formula, space group, functional, density ρ [g/cm^3], average nearest-neighbour interatomic distance [Å], lattice constant a [Å], cell parameter along the c axis [Å], average distance from the Se site to its 10 nearest neighbors [Å]
HfZrSe4 (hafnium zirconium selenide), "P4/nbm, #125", PBEsol, 7.010, 2.628, 6.569, 6.430, 3.121